Simulation summary

formula & symmetry & case & method & remark & result & experimental value \\
\hline
SnSi7 & I-42m & under 4 GPa & PBEsol & without LO-TO splitting & ω_max(Γ) 527 cm-1 & - \\
Ga4Al2BAs7 & R3m & - & r2SCAN & - & E_f -0.36 eV/atom & - \\
B4PAsSb2 & Amm2 & - & B3LYP & - & computed direct band gap 2.029 eV & - \\
CaMnAgGe2 & F222 & - & HSE06 & - & magnetization M 0.86 Bohr magnetons per atom & - \\
AgAuBr2Cl2 & P-1 & - & HSE03 & - & computed VBM–CBM gap 1.25 eV & - \\
Hf3TiIn & Imm2 & +2% uniaxial strain parallel to [100] & r2SCAN & - & density of electronic states g(E) within roughly 0.2 eV on either side of the Fermi level 0.914 states/eV per atom; E_strained − E_unstrained 1.521 meV atom⁻¹; applied uniaxial stress (σ > 0 for tension) 1.259 GPa & - \\
PdAu & C2/m & - & vdW-DF-C09 & - & density of electronic states g(E) within roughly 0.2 eV on either side of the Fermi level 0.809 states/eV per atom; average band velocity magnitude at E_F 3.517 10⁵ m/s & - \\
ScPdCoGa & F-43m & - & PBEsol & not the ground state & bulk modulus K 147 GPa & - \\
FrScTe2 & P6_3/mmc & - & r2SCAN & - & hole eff. mass (directional harmonic avg.) 0.384 m₀ & - \\
Be2Cd3STe4 & Imm2 & under 6 GPa & PBEsol & doubtful & average high-frequency dielectric constant 8.400; long-wavelength index of refraction (isotropic average) 2.898 & - \\
In4GaAsSb4 & R3m & under 3 GPa & HISS & doubtful & computed direct band gap 0.395 eV & - \\
CdS & P3_121 & - & HSE06 & doubtful & computed VBM–CBM gap 1.50 eV & CdS (phase not stated): band gap = 2.4 eV (bulk crystal) \\
CsCl-type CoSi & Pm-3m & - & MS0 & - & magnetization M 0.47 Bohr magnetons per atom & - \\
TaW3 & Immm & - & LDA & - & density of electronic states g(E) within roughly 0.2 eV on either side of the Fermi level 0.368 states/eV per atom; average band velocity magnitude at E_F 8.121 10⁵ m/s & - \\
GaAlAs2 & C2/m & using the GaAlP2 cell parameters & HSE06 & - & computed VBM–CBM gap 0.62 eV & - \\
C15b MgCu4Sn & - & biaxial ε_∥ = -2%, (001) plane & PET-OMAD-S (machine-learned potential) & without LO-TO splitting & ω_max(Γ) 325 cm-1 & - \\